Computed values

Task: estimate the GGA-PBEsol result for Cu₂SeBr (R3m).
Answer: lattice constant a 3.855 Å and c-axis lattice parameter 19.52 Å

Q: What does GGA-PBE give for CGe₂Si₅ (R3m)?
A: The lattice constant a is 3.746 Å and the c-axis lattice parameter is 37.00 Å.